Simulation summary

1. Ba2SrReO6 [I4/m]: r²SCAN (remark: doubtful: the cell and its end members may not have kept one structure) energy of mixing from Ba3ReO6 and Sr3ReO6 in the I4/m structure -79.05 meV/atom